First-principles data

ε-bismuth sesquioxide, 300 K | r2SCAN | a-axis phonon thermal conductivity κph: 0.99 W m⁻¹ K⁻¹ | lattice contribution to the b-axis thermal conductivity: 2.7 W m⁻¹ K⁻¹ | phonon thermal conductivity parallel to c: 1.5 W m⁻¹ K⁻¹